DFT results

## monoclinic Na3Li2SbO5 (space group C2/m)
r2SCAN results
Li–O nearest-neighbor distance: 1.95 Å
Sb–O nearest-neighbor distance: 1.97 Å
Na–O nearest-neighbor distance: 2.18 Å